DFT results

FeNbF6 [Fm-3m], +1% biaxial strain in the (001) plane, other dimensions held; GGA-PBEsol; mean distance to the closest neighbouring atom 1.978 Å; shortest bond length from Fe to its first coordination sphere 2.025 Å; first-shell Fe bond distance (max.) 2.061 Å
La6O2Sn3 [I4/mmm, #139]; r²SCAN; formation energy from the elements -1.71 eV per atom
CaNi2Ge2 [I4/mmm]; TM; electronic DOS in a window of about ±0.2 eV centered on the Fermi energy 0.635 states/eV per atom
Sc3InAlN5 [Imm2]; LDA (remark: doubtful); CBM effective mass 0.39 m_e
Au2Ta3 [I4/mmm, #139]; HSE12; electronic DOS in a window of about ±0.2 eV centered on the Fermi energy 0.412 states/eV per atom
As2Li4Zn [R-3m, #166]; HSE; calculated minimum vertical band gap 2.184 eV
KSScSe [P3m1, #156]; GGA-PBEsol; density 3.124 g/cm3; mean distance to the closest neighbouring atom 2.712 Å; cell parameter a 3.889 Å; unit-cell parameter c 7.918 Å; mean distance between the potassium site and the 4 closest atoms 3.063 Å
Ge2MgSrZn2 [P-3m1, #164], (0001)-plane biaxial strain: -2.4%, cell clamped out of plane; GGA-PBEsol (remark: doubtful: two programs disagree under PBEsol); E_strain 13.84 meV per atom
Ga5InSb7Sc [R3m, #160]; HSE; formation energy from the elements -0.28 eV per atom
Au5Y [P4/mmm, #123]; PET-OMAD-S (machine-learned potential); min. optical phonon freq. at Γ (imag. as negative) 54.04 cm-1
Ag2CuIn [I4/mmm, #139], at the lattice parameters of Pd2CuIn; r²SCAN; in-plane ρλ product 8.412 10⁻¹⁶ Ω m²; ρλ figure of merit for c-axis transport 8.022 10⁻¹⁶ Ω m²
Ga2O6SiZn [P-3m1, #164]; optB88-vdW; calculated minimum vertical band gap 0.898 eV
ordered Cd0.5Zn0.5Se0.25Te0.75 [P3m1, #156]; r²SCAN; CBM effective mass 0.11 m_e
Au2Al2SSe3 [C2]; GGA-PBEsol; density 6.642 g/cm3; mean distance to the closest neighbouring atom 2.375 Å; cell parameter a 11.68 Å; average distance d_avg from Al to the 4 nearest atoms 2.398 Å
FeGeRuTi [F-43m, #216], ε_[001] = +3%, uniaxial; HISS; calculated band gap 1.62 eV
SiWZr [P-62m, #189]; HSE12s; calculated band gap 0.00 eV